DFT results

The (10-10) surface of Mg6PtGa2 [P-62m] (13.4 Å film) was studied in HSE06 hybrid DFT, where its work function equals 3.84 eV.

Within HISS, the (10-10) surface plane of Sn3Pd2RuMg3 [P-62m, No. 189] (19.7 Å thick film) is found to have a work function of 4.39 eV.

The (11-20) surface plane of Ir2HfSc2 [P-3m1, No. 164] (4.5 Å thick film) was studied in optB88-vdW, where its work function equals 3.75 eV.

The (101) surface plane of InAu2 [I4/mcm, No. 140] (9.1 Å thick film) was studied in GAM, where its work function equals 4.31 eV.